Q: What does OFR2 give for orthorhombic Ta2AlCo5 (C222) (+2.4% strain along the [100] axis, no transverse cell relaxation)?
A: The calculated bandgap is 0.00 eV.

Q: What does PBEsol+D3 give for Na2SrO2 (P-3m1)?
A: The V/N is 14.6 Å³ per atom.

Q: What does HISS give for Be4Te3Se (Amm2) (+3% biaxial strain in the (010) plane) (remark: without LO-TO splitting)?
A: The highest-frequency Γ mode without LO–TO splitting is 518 cm^-1.

Task: estimate the PET-OMAD-S (machine-learned potential) result for tetragonal MgLa2Y (P4/mmm) (remark: doubtful: it relaxed to a cell whose proportions differ from the given one's by over 8%).
Answer: c11 54.08 GPa, c12 9.91 GPa, c13 25.16 GPa, c33 38.31 GPa and c44 15.71 GPa